Simulation summary

Crystal, Space group, System, Functional, Result
TiHf2N2, P2/m, -, LAK, density of states within about 0.4 eV of the Fermi level 0.332 states/eV per atom
AlGaN2, Cm, "neutral N vacancy (site 4 of 6), 36 atoms per supercell", r2SCAN meta-GGA, net spin moment of the cell 1 μB; largest spin moment on one atom 0.043 μB
Nb2MgO6, P-42_1m, "W substitutional on Nb (site 1 of 2), 1 of 8 replaced", DFT (PBEsol), net spin moment of the cell 1 μB
Ti2HfN3, P-3m1, "neutral Hf on the Ti site, relative to the pure elements, supercell of 24 atoms", PET-OMAD-S (machine-learned potential), formation energy 0.16 eV